Crystal & Case & Functional & Remark & Result \\
\hline
N-decorated hcp Ru (10 -6 -4 1)/(8 -6 -2 -9) 70° asymmetric GB & putative ground state, 1.99 solutes/nm² & LAK + Landauer transport & the same calculation in r2SCAN missed its lab check on pure metals' clean boundaries; a lower structure may exist & specific resistance added to the clean boundary's 0.016 fΩ m²; specific resistance 0.781 fΩ m²; mean electron reflection probability (incident from the (10 -6 -4 1) grain) 52.4 %; mean electron reflection probability (incident from the (8 -6 -2 -9) grain) 58.1 %; Landauer conductance per area 0.7073 ×10¹⁵ S/m² \\
substitutional Si on the Al site at the Σ5(310)[001] symmetric tilt grain boundary of CsCl-type NiAl & boundary loaded with 3.86 solute atoms per nm² & LAK + Landauer transport & the same calculation in r2SCAN missed its lab check on pure metals' clean boundaries; may not be converged & specific resistance added to the clean boundary's 0.229 fΩ m²; specific resistance 0.824 fΩ m²; mean electron reflection probability 45.1 %; Landauer conductance per area 0.5477 ×10¹⁵ S/m² \\
bcc-Mo Σ5 (001) twist grain boundary containing O & interstitial impurity, 1.01 impurity atoms per nm² & LAK + Landauer transport & the same calculation in r2SCAN missed its lab check on pure metals' clean boundaries; may not be converged & specific resistance added to the clean boundary's 0.080 fΩ m²; specific resistance 1.27 fΩ m²; mean electron reflection probability 60.2 %; Landauer conductance per area 0.4754 ×10¹⁵ S/m² \\
interstitial C at the asymmetric 35.4° grain boundary (1 -4 1)/(-11 -4 5) (Σ27) in fcc Cu & site ranked 22 of 65 from the most stable by a learned potential, 1.23 solute atoms per nm² & PBEsol + Landauer transport & the same calculation in r2SCAN missed its lab check on pure metals' clean boundaries & specific resistance added to the clean boundary's 0.111 fΩ m²; specific resistance 0.279 fΩ m²; mean electron reflection probability 24.0 %; Landauer conductance per area 0.8613 ×10¹⁵ S/m² \\
Al substituting for Ru at the asymmetric 52.2° grain boundary (3 -4 0)/(2 -11 10) (Σ75) in CsCl-type RuAl & lowest arrangement found, 1.5 antisite atoms per nm² & PBEsol + Landauer transport & the same calculation in r2SCAN missed its lab check on pure metals' clean boundaries; includes any change in the boundary's own structure & specific resistance added to the clean boundary's 0.17 fΩ m² \\
Si at the Σ11 (113)[1-10] symmetric tilt grain boundary in fcc Ir & substituting for Ir, 8.16 solute atoms per nm² & PBEsol + Landauer transport & the same calculation in r2SCAN missed its lab check on pure metals' clean boundaries; the solute changed the boundary's structure; may not be converged & specific resistance added to the clean boundary's 0.434 fΩ m²; specific resistance 0.713 fΩ m²; mean electron reflection probability 59.4 %; Landauer conductance per area 0.8332 ×10¹⁵ S/m² \\
Ta at the Σ5 (001) twist grain boundary in fcc Rh & substituting for Rh, 1.38 solute atoms per nm² & LAK + Landauer transport & the same calculation in r2SCAN missed its lab check on pure metals' clean boundaries; may not be converged & specific resistance added to the clean boundary's 0.044 fΩ m²; specific resistance 0.419 fΩ m²; mean electron reflection probability 50.1 %; Landauer conductance per area 1.197 ×10¹⁵ S/m² \\